Computed values

near-interface Ge_In in an a-HfO2/a-In3GaZn2O8 stack, d = 0.7 Å from interface 2 into a-In3GaZn2O8, local coordination 6 × O by HSE06 (remark: one site in one model; one charge is only metastable; the glass itself may hold the carrier; this method missed its lab check; includes rebonding) → vertical trap level E_T − E_V(a-In3GaZn2O8) for charge -1 → 0 1.38 eV, energy gained by relaxing the defect in charge state 0 from the geometry of charge state -1 1.37 eV, ΔQ between the relaxed geometries of charge states 0 and -1 7.6 amu^½ Å